Simulation summary

[HSE06] an O vacancy near the interface of amorphous La2O3 on amorphous SiO2, 2.4 Å into the amorphous La2O3 from interface 1, total charge 0, reaction: the O vacancy + H2 → 2 H on its cations (remark: one path at one site in one model; the start was held apart, and is no minimum; a doubtful saddle; no saddle lies above both ends; a lower spin state wasn't relaxed; not checked against measurements): ΔE‡ (forward) = 0.00 eV
[r2SCAN+rVV10] Ru/o-Hf₀.₅Zr₀.₅O₂/Ru stack in short circuit ((111)-oriented Pca2_1 film, (0001)-oriented metal), 6 cation monolayers, chemically ordered alloy, epitaxially strained hcp Ru, ideal abrupt monodomain, nonpolar reference cubic fluorite, Pt substituted for the electrode metal in the plane next to the film at the top interface, P pointing into the top interface (remark: the same calculation in HSE06 missed its lab check): electron Schottky barrier height with polarization pointing away from the interface = 1.83 eV, Schottky barrier for electrons ΦBn (P toward the contact) = 2.11 eV, hole injection barrier at the electrode from which the polarization points away = 2.76 eV, depth of the valence-band maximum below the electrode Fermi level (P toward the interface) = 2.49 eV
[transition-state theory on HSE06-D3(BJ)//r2SCAN+rVV10] a-Si₂N₂O (1.7 NH₂ nm⁻², 3.4 OH nm⁻², 3.4 NH nm⁻²), etch step (*O)SiF3 + HCl(g) → *OH + SiClF3(g) (HCl breaking the last Si-O back bond; once the site has reacted with 2 HF; the site also has a dative bond to *NH2), Si centre, initial d(Si–F) = 1.64, 1.64, 1.67 Å, d(Si–N) = 1.75 Å, d(Si–O) = 1.77 Å, breaking the bond initially 1.77 Å long, 1.18 nm² cell (remark: r2SCAN+rVV10 missed its lab check on barriers; a higher saddle may lie on the way; its edge-sharing tetrahedra may be unusually reactive; one patch of a glass that a learned potential made; one site of one small amorphous model; the reference surface relaxed to a lower form; the surface is metastable, as it has a lower form): log₁₀[r(1 Torr, 25 °C)/s⁻¹] for reaction from the gas phase (r per free site) = -36.9, log₁₀[r(1 Torr, 250 °C)/s⁻¹] for reaction from the gas phase (r per free site) = -20.1, log₁₀[r(1 Torr, 600 °C)/s⁻¹] for reaction from the gas phase (r per free site) = -11.1
[r2SCAN + transition-state theory with a kT/h prefactor] SiO2 on Si0.5Ge0.5(001) strained to Si, Si dangling bond (backed by two Si and one Ge, a centre of the Pb family) near the interface, 0.9 Å into the Si0.5Ge0.5 from interface 1, total charge 0, reaction: Si-F + H2O → Si-OH + HF (remark: one path at one site in one model; not checked against measurements): zero-point-corrected log10 of the reverse reaction rate in s⁻¹ at 125 °C = 1.9, zero-point-corrected log10 of the reverse reaction rate in s⁻¹ at 400 °C = 6.6